Calculations on a free-standing (001) film of 4 cation layers cut from polar orthorhombic (Pca21) Hf0.5Zr0.5O2 (polar axis c, Hf and Zr in alternate planes, 1×2 cell, with 1 × (O²⁻ added on the positive face and O²⁻ taken off on the negative face) per 53 Å² cell) with one-shot HSE06 on r2SCAN+rVV10 orbitals and geometries (remark: not checked against measurements; it may have no barrier to the lower form; only metastable; the k-mesh can miss a band edge) yield an electron affinity of the P+ face measured from the bulk E_C of 3.35 eV and a χ (bulk CBM, P⁻ surface) of 2.62 eV.